La2IrI2 (Amm2), non-spin-polarized by r²SCAN -> theoretical density 5.92 g/cm^3, energy of cohesion 4.74 eV/atom, density of states at the Fermi level 0.488 per eV per atom
(101)-oriented NiPb surface (P4/nmm), non-spin-polarized by r²SCAN -> surface energy 0.25 J/m^2
BaPbO2 (C2/c) by r2SCAN+rVV10 -> volume 19.5 A^3/atom
TiRu4Si5 (P4/mmm) by r²SCAN -> volume 13.9 A^3/atom
ZnSCl2 (C2), gap: HSE06, wavelength: 589, thickness: 500 by r2SCAN with independent particles and HSE06's gap, where absorption reaches 1 per μm (remark: by direct transitions alone, 0.29 eV above the indirect gap) -> photon energy at α = 1 × 10⁴ cm⁻¹ 4.22 eV
Pd2GaSn3 (R-3m), (0001) surface by r²SCAN -> surface energy 0.49 J/m^2
(0001)-oriented TiV2Au2C2 surface (R-3m) by r²SCAN -> non-dissociative H2O adsorption energy with the r2SCAN functional -0.24 eV
V2W2O11 (C2/m) by DD-RSH-CAM with spin-orbit coupling -> calculated DD-RSH-CAM minimum direct gap minus fundamental gap 0.23 eV